We ran HSE06 ΔSCF on r2SCAN+rVV10 geometries on a surface Hf atom (bonded to 5 O, and to O of the adsorbate; 1.3 Å below the adsorbate-free surface's top heavy atom) beside intact adsorbed Mo(CO)6 on bare monoclinic HfO2(001) (coverage 0.95 per nm²) (remark: its lab check passed, but had no case like this; the surface is metastable, as it has a lower form; a bond of the surface opens; less sure for a transition metal in a compound) and found that its Hf 4f7/2 relative binding energy (substrate line set to zero) is -0.08 eV.
We ran HSE06 on r2SCAN+rVV10 geometries on HfS2 (P-3m1) with 2.08% of the S sites occupied by Cl (6.2×10²⁰ cm⁻³) (bulk layered crystal, periodic array of neutral dopants, at the undoped r2SCAN+rVV10 lattice, no spin-orbit coupling) (remark: not checked against measurements) and found that its EV(doped) − EV(undoped) with the host cores aligned is -0.066 eV, its fraction of spectral weight preserved at the valence band edge is 97 %, its percentage contribution of chlorine to the valence band maximum (VBM) is 0.6 %, its host-core-aligned shift of the conduction band minimum (CBM) with doping is -0.049 eV, its remaining spectral weight at the bottom of the conduction band is 88 % and its Cl character at the bottom of the conduction band is 0.2 %.
We ran transition-state theory on HSE06-D3(BJ)//r2SCAN+rVV10 with a ωB97M-V cluster correction on the etch step (*Si)(*SiH)2SiBr + H2O(g) → (*Si)(*SiH)SiBr(OH) + *SiH2 (H2O breaking the Si-Si chain bond) on Si(110):H (1 H per top Si) (1.25 nm² cell) (remark: r2SCAN+rVV10 missed its lab check on barriers) and found that its base-10 logarithm of the reaction rate in s⁻¹ per unoccupied site, starting from the gaseous reactant at 1 Torr and 25 °C is -40.0, its base-10 logarithm of the reaction rate in s⁻¹ per unoccupied site, starting from the gaseous reactant at 1 Torr and 250 °C is -21.8, its base-10 logarithm of the reaction rate in s⁻¹ per unoccupied site, starting from the gaseous reactant at 1 Torr and 600 °C is -11.9, its decadic logarithm of the barrier-crossing rate constant in s⁻¹ from the adsorbed state at 25 °C is -34.2 and its decadic logarithm of the barrier-crossing rate constant in s⁻¹ from the adsorbed state at 250 °C is -15.2.
When V dissolved in zirconium diboride (space group No. 191) (rich limits set by the pure elements or spontaneous vacancies, ignoring other compounds) is calculated with r²SCAN (remark: this method missed its lab check; may not be converged with the cell's size; this route is in doubt), the activation energy for Zr-vacancy-mediated diffusion at equilibrium under Zr-rich conditions, referenced to the most stable site is 10.46 eV and the equilibrium Ea for Zr-vacancy-assisted diffusion from the ground-state site, B-rich is 7.26 eV.